1. tungsten(IV) sulfide, S knock-on, 2H polytype, bonded to 3 W, 150-atom cell at 0 K, at r2SCAN+rVV10's lattice, kicked about 3° off [000-1], 128° from pointing at a bonded neighbour, on a line that passes 0.2 Å from the W atom 4.7 Å ahead, one trajectory after a recoil of 9.09 eV: HSE06 on r2SCAN geometries (remark: not checked against measurements) stored energy E_stored of the displacement damage after structural relaxation 6.57 eV